Calculated properties

crystal & symmetry & case & functional & remark & result \\
\hline
4H-silicon carbide & - & Fe substitutional on Si (Fe_Si), hexagonal Si site, spin moment 4 μB in charge state 0 and 5 μB in charge state -1 & HISS + one-dimensional multiphonon theory with HSE06 coupling & from an extrapolated curve; other routes probably dominate; such values missed their lab check badly, and real capture can be far faster & hole capture cross-section σp at 300 K via direct multiphonon emission, defect charge q = -1 before capture 1.1e-15 cm² \\
wurtzite gallium nitride & P6_3mc, no. 186 & H–Sn defect pair (H_i–Sn_Ga), total magnetic moment 1 μB for q = +1 and 0 μB for q = 0, metastable configuration at q = +1 & DD-r²SCAN + one-dimensional multiphonon theory with HSE06 coupling & one charge is never the lowest (negative U); from an extrapolated curve; other routes probably dominate; such values missed their lab check badly, and real capture can be far faster & direct NMP electron capture cross section, 300 K, charge state +1 6.8e-16 cm² \\
zinc blende gallium phosphide & - & Ta substitutional on Ga (Ta_Ga), spin magnetic moments of 2 and 1 μB in charge states 0 and -1, respectively & r²SCAN + one-dimensional multiphonon theory with HSE06 coupling & the spin is unsure; such values missed their lab check badly, and real capture can be far faster & direct NMP electron capture cross section, 300 K, charge state 0 1.4e-15 cm² \\
wurtzite ZnO & P63mc & Na on Zn's site next to a vacancy of O, net spin 1 μB at charge 0 and 0 μB at charge -1 & HSE06 + one-dimensional multiphonon theory & one charge is never the lowest (negative U); such values missed their lab check badly, and real capture can be far faster & direct NMP electron capture cross section, 300 K, charge state 0 2.4e-14 cm²; direct NMP electron capture cross section, 150 K, charge state 0 8.9e-15 cm²; direct NMP electron capture cross section, 450 K, charge state 0 3.3e-14 cm²; electron trapping coefficient at 300 K via direct multiphonon emission, trap charge state 0 prior to capture 5.6e-07 cm³/s; Eσ for electron capture near 300 K, initial charge state q = 0 0.03 eV \\
monoclinic hafnium oxide & P2_1/c, no. 14 & Ni interstitial (Ni_i), spin magnetic moments of 1 and 0 μB in charge states -1 and -2, respectively & DD-r²SCAN + one-dimensional multiphonon theory with HSE06 coupling & one charge is never the lowest (negative U); a lower electronic state was found; one vibration describes it poorly; the carrier changes its orbital on the way; such values missed their lab check badly, and real capture can be far faster & direct NMP electron capture cross section, 300 K, charge state -1 1.1e-18 cm² \\
β-Ga2O3 & C2/m & N on O's site next to a vacancy of Ga, on the Ga site with 4 O neighbours at a mean 1.84 Å and the O site with 3 Ga neighbours at a mean 1.87 Å, net spin 1 μB at charge -1 and 0 μB at charge -2, in a metastable form at charge -1 & HISS + one-dimensional multiphonon theory with HSE06 coupling & one charge is never the lowest (negative U); such values missed their lab check badly, and real capture can be far faster & direct NMP electron capture cross section, 300 K, charge state -1 1.4e-17 cm² \\
IGZO (InGaZnO4) & P2/m, no. 10 & F–Hf defect pair (F_i–Hf_In), ordered cation arrangement, at the In site with 6 O nearest neighbours, mean distance 2.19 Å, net magnetization 1 μB in charge state +1 and 0 μB in charge state 0, metastable structure in charge state +1 & DD-r²SCAN + one-dimensional multiphonon theory with HSE06 coupling & one vibration describes it poorly; other routes probably dominate; such values missed their lab check badly, and real capture can be far faster & direct NMP electron capture cross section, 300 K, charge state +1 2.4e-18 cm² \\
α-alumina & R-3c, no. 167 & As substitutional on O (As_O), total magnetic moment 0 μB for q = +3 and 1 μB for q = +2, metastable configuration at q = +3 & r²SCAN + one-dimensional multiphonon theory with HSE06 coupling & it has rearranged away from the named sites; one charge is never the lowest (negative U); from an extrapolated curve; other routes probably dominate; such values missed their lab check badly, and real capture can be far faster & direct NMP electron capture cross section, 300 K, charge state +3 3.4e-24 cm² \\